Simulation summary

compound & symmetry & system & functional & cleavage energy [J/m^2] \\
\hline
MoTe4Br & P-1 & sheet, 1 layer & r2SCAN+D3(BJ) & 0.33 \\
In$_{6}$Te$_{2}$Se$_{3}$S & Cm & 2D slab, number of layers: 2 & MACE-MPA-0+D3(BJ) (machine-learned potential) & 0.28 \\
SnPb$_{3}$O$_{4}$ & I4mm & 2D slab, 1-layer-thick film & rVV10 & 0.48 \\
Hf$_{2}$TiSnS$_{8}$ & P2/m & 2D slab, number of layers: 2 & PBE+D3(BJ) & 0.42 \\
InSbTe$_{3}$ & R3m & 2D slab, 1-layer-thick film & PBE+D3(BJ) & 0.46 \\
r-BN & R3m & sheet, 3 layers & DFT (LDA) & 0.16 \\
Zr$_{2}$SSe$_{2}$Te & Pm & 2D slab, 1-layer-thick film & PBE+D3(BJ) & 0.43 \\
P$_{2}$S$_{3}$ & P$\bar{1}$ & 2D slab, 1-layer-thick film & PET-MAD-S 1.6+D3(BJ) (machine-learned potential) & 0.28 \\
SnPtS4 & P2/m & sheet, 2 layers & PBE+D3(BJ) & 0.44 \\
In$_{5}$GaSe$_{6}$ & Cm & 2D slab, number of layers: 2 & PBE+D3(BJ) & 0.31 \\
3R-MoTe$_{2}$ & - & 2D slab, 1-layer-thick film & DFT (LDA) & 0.24 \\
Sn$_{3}$GeSe$_{8}$ & P2/m & 2D slab, number of layers: 2 & r2SCAN+D3(BJ) & 0.31 \\
Pt$_{4}$SSe$_{7}$ & Pm & 2D slab, number of layers: 2 & r2SCAN+D3(BJ) & 0.45 \\
Bi$_{3}$AsSe$_{6}$ & Cm & 2D slab, 1-layer-thick film & MACE-MPA-0+D3(BJ) (machine-learned potential) & 0.34 \\
2H-PbI$_{2}$ & P$\bar{3}$m1 & 2D slab, number of layers: 2 & PBE+D3(BJ) & 0.20 \\
In2TeSe & Cm & sheet, 1 layer & PBE+D3(BJ) & 0.30 \\